Simulation summary

[RPBE//r2SCAN+rVV10] α-cristobalite SiO₂(101) surface with 4.9 single silanols/nm², etch step (*O)3SnF + H2O(g) → (*O)2SnF(OH)···*OH (H2O adding across the Sn-O back bond; Sn in place of the reacting Si atom), 1.63 nm² cell (remark: not checked against measurements): E_ads = E(surface + reactant) − E(surface) − E(reactant) = -0.33 eV, ΔE (separated reactants → product) = -0.14 eV, reaction energy from separated reactants to product at the most favorable site found = -0.23 eV
[ωB97M-V//r2SCAN+rVV10] Si(111) with a full layer of H, one on each top Si atom, etch step (*Si)3SiH + HCl(g) → (*Si)2SiHCl + *SiH (HCl breaking the Si-Si back bond), 1.15 nm² cell (remark: not checked against measurements): E_ads of the reactant prior to reaction (more negative = stronger binding) = -0.12 eV, ΔE_rxn (separated reactants → product) = -0.08 eV
[ωB97M-V//r2SCAN+rVV10] Si(001)-(2×1) with all other surface sites capped by H, reaction SiH4(g) → SiH3* + H* (dissociative adsorption; SiH3 goes to the Ge atom and H to the Si atom) at the two atoms of one dimer (bare Si and bare Ge), 2.36 nm² cell (remark: not checked against measurements): adsorption energy before reaction, E(adsorbed) − E(separated) = -0.43 eV, reaction energy ΔE, separated reactants → product = -2.23 eV
[r2SCAN+rVV10] clean β-Si₃N₄(101̄0) surface, etch step PF3(g) → F (on 1 Si) + PF2 (on 1 N), with the surface's N-Si and N-Si parted (PF3 breaking its P-F bond), 1.32 nm² cell (remark: not checked against measurements): E_ads = E(surface + reactant) − E(surface) − E(reactant) = -0.88 eV, ΔE (separated reactants → product) = -4.26 eV
[r2SCAN+rVV10] F-terminated m-HfO₂(1̄11) (18.3 F nm⁻²), ligand transfer F* + Ga(CH3)3 → CH3* + GaF(CH3)2, which hands CH3 to a top Hf atom (originally bonded to 5 F and 3 O), 1.31 nm² cell (remark: not checked against measurements; the starting site has a lower form; the surface is metastable, as it has a lower form): E_ads of the reactant prior to reaction (more negative = stronger binding) = -0.58 eV, overall reaction energy, separated reactants to separated products = 1.00 eV, reaction energy from the separated reactants to the adsorbed products, before desorption = 0.00 eV, energy of the desorbed gaseous product relative to its adsorbed state = 1.00 eV